Computed values

Cl₃HfN₃Ti₂ (space group Aea2) was studied in hybrid DFT (HSE06), where its calculated band gap E_g equals 1.9 eV. Within DFT-PBE, B₂CsO₆Ta (space group Pmn2₁) is found to have a magnetic moment of 0.0 μB per atom.